Simulation summary

compound	symmetry	method	electron band mass [m₀]
TlF	Fm-3m, #225	SCAN	0.28